First-principles data

formula; space group; system; method; remark; result
BaH2I2O7; C2/c; Br_O defect (site 4 of 4), 1 in 14; DFT-LDA; doubtful; "M_tot per cell 0.487 μ_B; highest spin moment of any atom 0.157 μ_B"
H4N4TiZr3; I4mm; -; MS0; -; "E_onset (α = 10 μm⁻¹) 2.493 eV; R(589 nm) 30.65 %; refractive index at 589 nm 3.461; k at 589 nm 0.254; refractive index at 193 nm 2.524; k at 193 nm 1.787"
TiNb5Mo6; Immm; (001) surface, 6.8 Å film; PET-MAD-S 1.6 (machine-learned potential); -; γ_surf 2.6 J m⁻²
CdF4Rb2; I4/mmm; -; PET-MAD-S 1.6 (machine-learned potential); without LO-TO splitting; highest Γ-point phonon frequency 437 cm⁻¹